First-principles data

Task: estimate the PBEsol ΔSCF on r2SCAN+rVV10 geometries result for an N atom (in N2; bonded to N, and to Pt of the surface) of reacted N2O (split into N2 (on Pt) and O (on Pt)) on bare Pt(111) slab (surface coverage 0.94 nm⁻²) (remark: other products may be lower).
Answer: N 1s core-level binding energy (CLBE, Fermi-level reference, aligned to one measured peak) 400.73 eV